According to DD-PBE0 on HSE06 geometries, Na on Zn's site next to a vacancy of O in wurtzite ZnO (P63mc) (charge 0, spin 1/2, about Cs symmetry, nucleus: Na with 3 O at 2.16 to 2.18 Å, part of the defect, 3.27 Å from the atom with the most spin) (remark: this charge is never the stable one; the isotropic part lacks core polarization) has an isotropic ²³Na HFCC of 47.3 MHz and a ²³Na dipolar hyperfine coupling T (A∥ = a_iso + 2T) of 5.29 MHz.

At the DD-PBE0 on HSE06 geometries level, C on Si's site next to interstitial Na in alpha-quartz SiO2 (P3221) (charge 0, spin 1/2, about C1 symmetry, nucleus: Na with 6 O at 2.10 to 2.77 Å, part of the defect, 2.91 Å from the atom with the most spin) (remark: the isotropic part lacks core polarization) shows an isotropic ²³Na HFCC of 7.91 MHz and a ²³Na dipolar hyperfine coupling T (A∥ = a_iso + 2T) of 0.81 MHz.

According to PBEsol on HSE06 geometries, a substitutional Na impurity at the Mg site adjacent to a substitutional Ti impurity at the Mg site in MgO (#225) (charge 0, spin 1/2, about Cs symmetry, nucleus: Na with 6 O at 2.19 to 2.24 Å, part of the defect, 2.97 Å from the atom with the most spin) (remark: the isotropic part lacks core polarization) has an isotropic ²³Na HFCC of -0.27 MHz and a ²³Na dipolar hyperfine coupling T (A∥ = a_iso + 2T) of 0.79 MHz.